Computed values

We ran transition-state theory on optB88-vdW//r2SCAN+rVV10 on the reaction [C6H6N]* + WCl5 → Cl* + [C6H6N]WCl4 at a full inhibitor layer of aniline (bound by aniline → C6H6N* + ½ H2; 4.5 per nm²) on clean TiN(100) (1.78 nm² cell, gas at 10 Pa) (remark: not checked against measurements; from a constrained structure, not a true saddle; in the adsorbed product the ligand only bridges to the surface; the top may be a constrained point on the way into the layer; with estimated vibrations) and found that its log10 of the reverse rate constant in s⁻¹ (400 °C) is -7.9.
When the reaction HfCl4 → HfCl3* + Cl* at a full inhibitor layer of butanoic acid (bound by nPrCOOH + OH* → C4H7O2* + H2O; 5.0 per nm²) on amorphous HfO2 with 6.7 OH/nm² (1.19 nm² cell, gas at 10 Pa) is calculated with transition-state theory on HSE06-D3(BJ)//r2SCAN+rVV10 (remark: not checked against measurements; from a constrained structure, not a true saddle; in the adsorbed product the ligand only bridges to the surface; one patch of a glass that a learned potential made; other bonds change too; the inhibitors move aside, over an unknown barrier; the top may be a constrained point on the way into the layer; the top of the way in, as none of the reaction's own was located; with estimated vibrations), the log10 of the reverse rate constant in s⁻¹ (250 °C) is -1.6.